{"compound": "HfGe₃S₂Se₆", "space_group": "Pm, monoclinic", "method": "BEEF-vdW", "density of states within about 0.4 eV of the Fermi level [states/eV per atom]": 0.241}
{"compound": "ordered Cd₀.₇₅Hg₀.₂₅Se", "space_group": "R3m, rhombohedral", "method": "DFT (r2SCAN)", "remark": "without LO-TO splitting", "highest zone-center phonon frequency [cm-1]": 193}